Computed values

Tl2Mn3F8 (1 0 0) (space group C2/m); r²SCAN+U; surface energy: 0.1 J m⁻²
TiReB (space group Cmcm), (170) surface; r²SCAN; surface energy: 3.6 J m⁻²